Computed values

Formula & Symmetry & Case & Theory & Remark & Substitutional energy [eV] \\
\hline
indium vanadate-V & - & W_V, 1 out of 4 & r2SCAN & doubtful & 0.29 \\
Al3MnBa & Pm-3m & K_Ba, 1 out of 8 & LDA & doubtful: it includes the strain energy of another functional's geometry & 1.45 \\
reidite (ZrSiO4) & I41/a & Mg substituting for Zr, 1 in 8 & SCAN+rVV10 & doubtful: it includes the strain energy of another functional's geometry & 8.18 \\
TiTa2B4 & Immm & Nb substituting for Ta, 1 in 10 & MACE-MPA-0 (machine-learned potential) & - & -0.02 \\
Sc4Sb3Se & Cmmm & Sn_Sb (site 1 of 2), 1 out of 12 & HSE06 & - & 0.94 \\
MgBi2O6 & P42/mnm & W substituting for Bi, 1 in 8 & PBEsol & - & -5.44 \\
Ir7Ga & Fm-3m & Al substituting for Ga, 1 in 4 & HSE06 & - & -1.28 \\
Ag3NO3Se & R3c & Pt substituting for Ag, 1 in 12 & MS-PBEl & doubtful: it includes the strain energy of another functional's geometry & 1.53 \\
Pd6YLa & P4/mmm & Ca_Y, 1 out of 4 & r2SCAN & doubtful & 1.53 \\
Al5Cu2 & R-3m & Ga_Al (next to 12 Al), 1 out of 35 & r2SCAN+rVV10 & - & 0.17 \\
RuC4O4 (ruthenium tetracarbonyl) & Ibam & P_O (site 1 of 2), 1 out of 16 & MS-PBEl & doubtful: it includes the strain energy of another functional's geometry & 4.72 \\
ZnIr9V2 & P4/mmm & Ti_V, 1 out of 8 & vdW-DF2 & doubtful: it includes the strain energy of another functional's geometry & -0.94 \\
Hg5Cd2Te7 & I-4m2 & Tl_Hg (site 1 of 3), 1 out of 10 & r2SCAN+SOC & doubtful: it includes the strain energy of another functional's geometry & 0.48 \\
Ga7Te10 & R32 & Sb_Te (site 1 of 5), 1 out of 20 & r2SCAN & - & 1.06 \\
CaTi2O4-type magnesium aluminate & - & Re_Mg, 1 out of 6 & PBEsol & - & 9.14 \\
Ta2Hf3Ge3 & P6_3/mcm & Pb_Ge, 1 out of 12 & PBEsol & doubtful: two programs disagree under PBEsol & 2.37 \\
A15 SnTa3 & - & Ir_Sn, 1 out of 8 & r2SCAN & - & -1.19 \\
inverse trirutile V2WO6 & - & Mo_W, 1 out of 4 & r2SCAN & doubtful & 0.54 \\
ZnHg2Mg2S5 & Cm & Te_S (next to 2 Hg, 1 Mg and 1 Zn), 1 out of 15 & PET-OMat-S (machine-learned potential) & - & 0.70 \\
HfNi2Si2 & I4/mmm & In substituting for Si, 1 in 10 & r2SCAN & - & 2.53 \\
Ba2AlTaO6 & R-3m & Ti substituting for Al (site 1 of 2), 1 in 4 & HSE06 & doubtful: it includes the strain energy of another functional's geometry & 0.08 \\
Bi2Ca2O7 & Imma & Sb_Bi (site 1 of 2), 1 out of 8 & r2SCAN & doubtful & -2.49 \\
Ti2Zr3Mg & P4/mmm & Mn_Mg, 1 out of 4 & MACE-MPA-0 (machine-learned potential) & - & 0.88 \\
In2YKCl6 & R3 & Ti_Y, 1 out of 4 & MS1 & doubtful: it includes the strain energy of another functional's geometry & 3.26 \\